First-principles data

Bi2 I1 In1 Se4 (space group #12), neutral vacancy on the Se sublattice (VSe) (next to 2 Bi and 1 In), pure-element reservoirs, 24-atom supercell by GGA-PBEsol -> E_form 1.71 eV
(010) Be1 Se1 Te3 Zn3 surface (space group #8), 4.1 Å slab by PBEsol+D3(BJ) -> ionization energy 5.78 eV
Ga1 Mn1 Nb1 Ni1 (space group #216) by LDA -> V/N 12.6 Å3/atom
Pt1 S4 Se2 Sn1 Ti1 (space group #8) by LDA (remark: doubtful: it includes the strain energy of another functional's geometry) -> formation energy -0.78 eV per atom
Na2BiSbTe4 (space group P2/m), neutral Sb-on-Bi antisite, 32-atom cell by GGA-PBEsol -> calculated maximum bandgap in the neighbourhood of the Fermi energy 0.768 eV, calculated energy gap between occupied and unoccupied states 0.768 eV
Hf3FeRh2 (space group P4/mmm), Ni substituting for Rh, 1 in 8 by GGA-PBEsol -> average DOS within approximately ±0.4 eV of the Fermi level 0.767 states/eV per atom, spin polarization near the Fermi level 11.64 %, maximum local spin moment 0.794 Bohr magnetons
Ir2 Lu2 O7 (space group #227), neutral Lu antisite on the Ir site (LuIr), supercell of 44 atoms by LDA -> average DOS within approximately ±0.4 eV of the Fermi level 0.442 states/eV per atom
(001) As1 Rh1 S1 surface (space group #198), 5.8 Å slab by r²SCAN -> ionization energy 5.16 eV
(010) In2 Mg1 Pd1 Pt2 Zr3 surface (space group #38), 13.1 Å slab by r²SCAN -> surface energy γ 1.75 J/m2
Ag4 Mn3 Te8 (space group #166), Bi on the Mn site (BiMn), 1 out of 6 by GGA-PBEsol -> average DOS within approximately ±0.4 eV of the Fermi level 0.549 states/eV per atom, spin polarization near the Fermi level 12.43 %, net spin magnetisation per cell 16.39 Bohr magnetons, maximum local spin moment 3.483 Bohr magnetons
Al2 Pd1 (space group #62) by r²SCAN -> a 5.284 angstrom, unit cell dimension b 4.190 angstrom, lattice constant c 8.086 angstrom
Bi1 Sc4 Se2 (space group #11) by optB88-vdW -> average DOS within approximately ±0.4 eV of the Fermi level 0.696 states/eV per atom
(11-20) Bi1 Cs1 Li1 Tl1 surface (space group #160), 9.8 Å slab by optB88-vdW -> electron affinity (EA) 2.83 eV
Al2 Nb1 V1 (space group #123) by AM05 -> average DOS within approximately ±0.4 eV of the Fermi level 0.693 states/eV per atom
(110) Co1 Ru3 Si5 W1 surface (space group #99), 8.2 Å slab by r²SCAN -> average DOS within approximately ±0.2 eV of the Fermi level 0.483 states/eV per atom
Al3 In3 N5 P1 (space group #8), neutral vacancy on the N sublattice (VN) (site 1 of 5), supercell of 36 atoms by r²SCAN -> average outward movement of the atoms coordinating the defect site 0.141 angstrom, displacement d_max of the most displaced host atom 0.527 angstrom